Calculations on Ge$_5$SnS$_5$Te (No. 156) (biaxially strained by -3.6% in the (0001) plane) with rVV10 yield a mean biaxial stress (tension positive) of -1.222 GPa.
Calculations on Sc$_3$In$_3$Ga$_2$N$_8$ (No. 10) (+2.4% biaxial (010) strain at constant perpendicular cell length) with r²SCAN yield a mean biaxial stress (tension positive) of 10.28 GPa.
With MACE-MPA-0+D3(BJ) (machine-learned potential), we obtain for AcAgOSe (No. 129) (biaxially strained by +1.5% in the (110) plane) a mean biaxial stress (tension positive) of 2.071 GPa.
With r²SCAN, we obtain for CaBi2HfO6 (R3) (-3.6% biaxial strain in the (0001) plane) a mean biaxial stress (tension positive) of -8.534 GPa.
Calculations on SrV2O6 (C2/m) (+2.4% biaxial strain in the (010) plane, other dimensions held) with GGA-PBEsol (remark: doubtful: two programs disagree under PBEsol) yield a mean biaxial stress (tension positive) of 1.823 GPa.
Calculations on InGa$_5$Bi$_6$ (No. 156) (biaxially strained by -3% in the (0001) plane) with r²SCAN yield a mean biaxial stress (tension positive) of -2.668 GPa.
Calculations on Cu$_2$ZnSiS$_2$Se$_2$ (No. 42) (-3% biaxial (001) strain at constant perpendicular cell length) with GGA-PBEsol yield a mean biaxial stress (tension positive) of -6.230 GPa.
With GAM, we obtain for Rb$_4$SSe (No. 123) (biaxially strained by -1% in the (001) plane) a mean biaxial stress (tension positive) of -0.302 GPa.
With r²SCAN, we obtain for SrIn$_2$O$_4$ (No. 62) (biaxially strained by -3% in the (010) plane) a mean biaxial stress (tension positive) of -8.281 GPa.
Calculations on TiGeO4 (I-4m2) (-3.6% biaxial strain in the (110) plane, other dimensions held) with r²SCAN yield a mean biaxial stress (tension positive) of -18.38 GPa.
With r²SCAN, we obtain for GaAl$_3$N$_3$As (No. 156) (biaxially strained by -2.4% in the (0001) plane) (remark: doubtful: the k-mesh, or the interpolation on it, may be too coarse) a mean biaxial stress (tension positive) of -4.154 GPa.
Calculations on Hf$_4$SnPbAs$_6$ (No. 121) (+1.6% biaxial (100) strain at constant perpendicular cell length) with r²SCAN yield a mean biaxial stress (tension positive) of 3.951 GPa.
Calculations on NaAlSe$_2$ (No. 15) (biaxially strained by +0.8% in the (001) plane) with r2SCAN-L yield a mean biaxial stress (tension positive) of 0.096 GPa.
With r²SCAN, we obtain for Ag$_2$AsS$_3$ (No. 44) (biaxially strained by -4.5% in the (100) plane) a mean biaxial stress (tension positive) of -3.603 GPa.
Calculations on alpha-SrSiO$_3$ (No. 15) (+3.6% biaxial (001) strain at constant perpendicular cell length) with GGA-PBEsol yield a mean biaxial stress (tension positive) of 4.739 GPa.
Calculations on AcRhH6 (R-3m) (-3% biaxial strain in the (0001) plane) with PET-OMat-S+D3(BJ) (machine-learned potential) yield a mean biaxial stress (tension positive) of -4.925 GPa.
Calculations on SiGe$_3$O$_8$ (No. 81) (+2.4% biaxial (001) strain at constant perpendicular cell length) with rigid-ion Morse (force field) (remark: doubtful) yield a mean biaxial stress (tension positive) of 5.494 GPa.
Calculations on Zn$_2$OS (No. 122) (-3.6% biaxial (100) strain at constant perpendicular cell length) with r²SCAN yield a mean biaxial stress (tension positive) of -9.720 GPa.
Calculations on In4N2PSb (P3m1) (-3% biaxial strain in the (0001) plane) with LDA yield a mean biaxial stress (tension positive) of -3.352 GPa.
With TPSSh, we obtain for zinc-blende HgSe (No. 216) (biaxially strained by +1% in the (110) plane) a mean biaxial stress (tension positive) of 0.705 GPa.
With r2SCAN+D3(BJ), we obtain for Se$_4$O$_9$ (No. 148) (biaxially strained by -3% in the (0001) plane) a mean biaxial stress (tension positive) of -4.632 GPa.
Calculations on Sn4SSeTe2 (R3m) (+3.6% biaxial strain in the (11-20) plane, other dimensions held) with PET-OMat-S (machine-learned potential) yield a mean biaxial stress (tension positive) of 1.922 GPa.
Calculations on KAlSbH (No. 160) (biaxially strained by -1% in the (0001) plane) with vdW-DF3-opt1 yield a mean biaxial stress (tension positive) of -0.900 GPa.